hydroxylated monoclinic ZrO2(-111) with 4.5 bridging OH nm⁻², tricarbonyl(2,3-dimethylbutadiene)ruthenium adsorbed, 1.33 nm² surface unit cell
functional: transition-state theory on ωB97M-V//r²SCAN+rVV10
remark: not checked against measurements
activation energy for molecular desorption from the Arrhenius equation at 250 °C: 0.92 eV
log10 of the rate coefficient for molecular desorption in s⁻¹ at 150 °C: 7.0
log10 of the rate coefficient for molecular desorption in s⁻¹ at 250 °C: 9.2
log10 of the rate coefficient for molecular desorption in s⁻¹ at 350 °C: 10.6
log10 of the rate coefficient for molecular desorption in s⁻¹ at 450 °C: 11.5

a-Al2O3 (7.2 OH/nm²), bis(ethylcyclopentadienyl)ruthenium adsorbed on a full inhibitor layer of aniline (bound by aniline + OH* → C6H6N* + H2O; 4.5 per nm²), 1.11 nm² surface unit cell
functional: transition-state theory on optB88-vdW//r²SCAN+rVV10
remark: not checked against measurements; one patch of a glass that a learned potential made; the slab has a lower form; with estimated vibrations
activation energy for molecular desorption from the Arrhenius equation at 250 °C: 0.77 eV
log10 of the rate coefficient for molecular desorption in s⁻¹ at 150 °C: 9.1
log10 of the rate coefficient for molecular desorption in s⁻¹ at 250 °C: 10.9
log10 of the rate coefficient for molecular desorption in s⁻¹ at 350 °C: 12.0

bare Cu(111), dicarbonyl(cyclopentadienyl)(ethyl)ruthenium adsorbed, 0.88 nm² cell
functional: transition-state theory on r²SCAN+rVV10
activation energy for molecular desorption from the Arrhenius equation at 250 °C: 0.79 eV
log10 of the desorption prefactor of the molecularly adsorbed species in s⁻¹ at 250 °C: 17.3
log10 of the rate coefficient for molecular desorption in s⁻¹ at 150 °C: 7.8
log10 of the rate coefficient for molecular desorption in s⁻¹ at 250 °C: 9.7
log10 of the rate coefficient for molecular desorption in s⁻¹ at 350 °C: 10.9
log10 of the rate coefficient for molecular desorption in s⁻¹ at 450 °C: 11.7

model native oxide of Cu: Cu2O(100), bridging OH coverage 5.6 per nm², dichlorobis(cyclopentadienyl)hafnium adsorbed, 1.43 nm² surface unit cell
functional: transition-state theory on optB88-vdW//r²SCAN+rVV10
remark: not checked against measurements
activation energy for molecular desorption from the Arrhenius equation at 250 °C: 1.09 eV
log10 of the rate coefficient for molecular desorption in s⁻¹ at 150 °C: 5.5
log10 of the rate coefficient for molecular desorption in s⁻¹ at 250 °C: 8.0
log10 of the rate coefficient for molecular desorption in s⁻¹ at 350 °C: 9.7
log10 of the rate coefficient for molecular desorption in s⁻¹ at 450 °C: 10.9

Ru(0001) (clean surface), RuO4 adsorbed on a full inhibitor layer of benzotriazole (bound by benzotriazole → C6H5N3*; 1.9 per nm²), 1.57 nm² surface unit cell
functional: transition-state theory on r²SCAN+rVV10
remark: not checked against measurements; with estimated vibrations
activation energy for molecular desorption from the Arrhenius equation at 250 °C: 3.81 eV
log10 of the desorption prefactor of the molecularly adsorbed species in s⁻¹ at 250 °C: 17.7
log10 of the rate coefficient for molecular desorption in s⁻¹ at 150 °C: -27.6
log10 of the rate coefficient for molecular desorption in s⁻¹ at 250 °C: -18.9
log10 of the rate coefficient for molecular desorption in s⁻¹ at 350 °C: -13.1

amorphous Si3N4 with 4.3 NH2 and 4.3 NH per 100 Å² of surface, tetrakis(dimethylamido)hafnium adsorbed on a full inhibitor layer of HCOOH (bound by HCOOH + NH2* → CHO2* + NH3; 4.3 per nm²), less one molecule per cell,, 1.16 nm² surface unit cell
functional: transition-state theory on optB88-vdW//r²SCAN+rVV10
remark: not checked against measurements; one patch of a glass that a learned potential made; the slab has a lower form; with estimated vibrations
activation energy for molecular desorption from the Arrhenius equation at 250 °C: 1.22 eV
log10 of the rate coefficient for molecular desorption in s⁻¹ at 150 °C: 8.2
log10 of the rate coefficient for molecular desorption in s⁻¹ at 250 °C: 11.0
log10 of the rate coefficient for molecular desorption in s⁻¹ at 350 °C: 12.9

pristine TiN(100), 1,2,4-triazole adsorbed, 1.16 nm² surface unit cell
functional: transition-state theory on r²SCAN+rVV10
remark: not checked against measurements
activation energy for molecular desorption from the Arrhenius equation at 250 °C: 1.04 eV
log10 of the desorption prefactor of the molecularly adsorbed species in s⁻¹ at 250 °C: 16.9
log10 of the rate coefficient for molecular desorption in s⁻¹ at 150 °C: 4.4
log10 of the rate coefficient for molecular desorption in s⁻¹ at 250 °C: 6.8
log10 of the rate coefficient for molecular desorption in s⁻¹ at 350 °C: 8.4
log10 of the rate coefficient for molecular desorption in s⁻¹ at 450 °C: 9.5

a-SiO2 (4.1 OH/nm²), bis(dimethylamino)dimethylsilane adsorbed, 1.45 nm² surface unit cell
functional: transition-state theory on HSE06-D3(BJ)//r²SCAN+rVV10
remark: not checked against measurements; one patch of a glass that a learned potential made; the slab has a lower form
activation energy for molecular desorption from the Arrhenius equation at 250 °C: 1.20 eV
log10 of the rate coefficient for molecular desorption in s⁻¹ at 150 °C: 5.9
log10 of the rate coefficient for molecular desorption in s⁻¹ at 250 °C: 8.6
log10 of the rate coefficient for molecular desorption in s⁻¹ at 350 °C: 10.4
log10 of the rate coefficient for molecular desorption in s⁻¹ at 450 °C: 11.8